First-principles data

At the HSE06@PBE level, KLiSnN2 in P-4m2 (+0.5% biaxial strain in the (100) plane) shows a calculated lowest direct bandgap of 1.666 eV.